Simulation summary

[rev-vdW-DF2] the reaction AlH2(dmap)* → AlH(dmap)* + H* on Al-terminated θ-CuAl2(001), dmap: 1-dimethylamino-2-propoxide: Al-H bond length in the transition state (breaking bond) = 3.40 angstrom, magnitude of the imaginary vibrational wavenumber at the saddle point, slab kept rigid = 414 1/cm, net Bader charge of the adsorbate at the transition state = -1.01 e, E_ZPE(TS) − E_ZPE(IS) = -0.08 eV